Computed values

| formula | space group | system | functional | remark | result |
|---|---|---|---|---|---|
| AlMo2 | No. 164 | neutral vacant aluminum site, 27-atom cell | r2SCAN | - | average outward breathing displacement of the defect's nearest neighbours -0.024 Å; maximum host-atom displacement Δr_max 0.124 Å |
| CoHfNiZn | No. 216 | - | MS-B86bl | - | theoretical bandgap energy 0.00 eV |
| YGa2Sb | P4/mmm | As substituting for Sb, 1 in 8 | PBEsol | - | substitutional energy -0.14 eV |
| Sc4IrAl3 | Pmmm | neutral Sc-on-Al antisite (next to 6 Al and 8 Sc), 32-atom cell, from the pure elements | PBEsol | - | formation energy 1.46 eV |
| CdS3Se3Zn5 | No. 146 | neutral vacant selenium site, 24-atom cell, from the pure elements | LDA | - | formation energy 2.83 eV |
| Co5Fe6Ni | No. 164 | - | PBEsol+SOC | - | magnetic moment 2.13 μ_B/atom |
| (110) Mg4NiRh surface | No. 123 | 8.8 Å film | r2SCAN | - | surface energy 1.31 J m-2 |
| AsPdY | No. 186 | - | SevenNet-0 (machine-learned potential) | - | atomic volume 20.2 Å3/atom |
| ZnTiO3 (zinc metatitanate) | No. 2 | (110) surface plane, 11.7 Å film | r2SCAN+D3(BJ) | - | surface energy 1.28 J m-2 |
| ordered GaSe0.5S0.5 | No. 10 | 2D slab, 1 layer | GW (G0W0 from PBEsol) | - | theoretical bandgap energy 3.73 eV |
| IrCo2Al | P4/mmm | (110) surface, 7.4 Å film | r2SCAN | - | E_vac − EF 4.63 eV |
| Mo3NbTa4 | No. 47 | neutral interstitial oxygen atom, 32-atom cell | TM | - | density of states within about 0.4 eV of the Fermi energy 0.795 states/eV per atom |
| C2TiZr2 | No. 12 | neutral vacant zirconium site (5-fold site), 30-atom cell, from the pure elements | HSE06 | doubtful: it includes the strain energy of another functional's geometry | formation energy 7.61 eV |
| ordered Cs1.5K0.25Na0.25S | No. 121 | - | PBEsol | - | ε∞ (isotropic average) 3.647; static refractive index n(0) averaged over directions 1.910 |
| (11-20) Li2Se2Sr surface | No. 164 | 12.9 Å film | PBEsol | - | EA 2.07 eV |
| mitrofanovite Pt3Te4 | - | nitrogen replacing tellurium (site 2 of 2), 1 in 16 | LDA | - | density of states within about 0.4 eV of the Fermi energy 0.376 states/eV per atom |